Simulation summary

r2SCAN+rVV10 gives a single Ta adatom on clean ZrN(100) (remark: the program warned about an electronic state) a distance to the nearest N atom (at its lowest site) of 1.95 Å, a height above the clean surface's outermost atom (at its lowest site) of 1.81 Å, a Bader charge (at its lowest site) of -0.21 e and a magnitude of its Hirshfeld spin moment (at its lowest site) of 0.00 μB. rev-vdW-DF2 gives one sodium atom adsorbed on the bare (001) face of β-phase Mo2N a distance to the nearest N atom (at the easiest hop's saddle) of 2.92 Å, a height above the clean surface's outermost atom (at the easiest hop's saddle) of 2.43 Å, a Bader charge (at the easiest hop's saddle) of 0.68 e and a magnitude of its Hirshfeld spin moment (at the easiest hop's saddle) of 0.00 μB. r2SCAN+rVV10 predicts that one osmium atom adsorbed on the bare (0001) face of β-phase Si3N4 (remark: the surface is metastable, as it has a lower form) has a distance to the nearest N atom (at its lowest site) of 2.03 Å, a height above the clean surface's outermost atom (at its lowest site) of 0.29 Å, a Bader charge (at its lowest site) of 0.43 e and a magnitude of its Hirshfeld spin moment (at its lowest site) of 1.70 μB.